4H-SiC (P6_3mc), hydrogen interstitial neighboring a substitutional vanadium impurity at the silicon site, 4H polytype, charge +1, spin 1/2, on the quasi-cubic site of Si, about C1 symmetry, nucleus: C with 3 Si at 1.86 Å and 1 V at 1.98 Å, 1.98 Å from the atom with the most spin
functional: PBEsol on HSE06 geometries
isotropic HFCC for ¹³C: -9.65 MHz
axial component b of the carbon-13 hyperfine tensor (A∥ = a + 2b): 4.54 MHz
local spin population from Voronoi analysis: 0.038 electrons